Computed values

PBE0-1/3+SOC gives K2PtO2 (Cmc21) a computed minimum direct energy gap of 5.247 eV.
HSE06 predicts that Y4Ti4Si3Ge (I4mm, no. 107) has a heat of formation of -0.8 eV/atom.
optPBE-vdW gives Y4Te3Se5 (Fmm2) a DOS within ~0.4 eV of E_F of 0.178 states/eV per atom.
GW (G₀W₀@PBEsol) predicts that Mg3Zn2O5 (I4/mmm) (at 12 GPa) has a computed minimum direct energy gap of 5.676 eV.
HSE06 predicts that ZrNiSi2 (P4mm, no. 99) has a V/N of 15 Å³/atom.
r2SCAN gives ilmenite ZnSnO3 (+1.2% strain applied along the [0001] axis) a V/N of 11 Å³/atom.
MACE-MPA-0+D3(BJ) (machine-learned potential) predicts that Ca2SrBr6 (P-62m) has a min. optical phonon freq. at Γ (imag. as negative) of -67.73 cm-1.
HSE06 predicts that NiZnSi (P42/mmc) has a bulk modulus B_0 of 132 GPa.
r2SCAN+SOC gives FrRuF6 (R-3) a magnetic moment of 0.4 μB per atom.
PET-OMat-S (machine-learned potential) predicts that Zr2Pt (Immm, no. 71) has an isotropic shear modulus μ (Hill approximation) of 48.96 GPa, a Young's modulus E in the Hill approximation of 131.0 GPa, a highest Gamma-point phonon wavenumber of the calculated cell of 226.8 cm-1, a Poisson's ratio from the Hill-averaged bulk and shear moduli of 0.338, a longitudinal wave speed c_L in a polycrystal of 4.383 km/s and a polycrystalline transverse sound velocity of 2.167 km/s.
r2SCAN+rVV10 gives Mn2AsPSe8 (P-1) a P–neighbour distance averaged over the 6 closest atoms of 2.483 angstrom.
SevenNet-l3i5 (machine-learned potential) gives Cs2Ga2Bi2O (C2/m, no. 12) a θ_D from the mean sound velocity of 121.3 K.
r2SCAN gives AgInTeSe (P1, no. 1) a heat of formation of -0.4 eV/atom.
TASK gives Li2TeF6 (P-31m, no. 162) (remark: doubtful) an electron effective mass m* of 2.12 m_e.
r2SCAN gives CuInAl3GaO8 (R3m, no. 160) a V/N of 10 Å³/atom.
r2SCAN predicts that MgHgZn2Se4 (P-4m2, no. 115) has a V/N of 25 Å³/atom.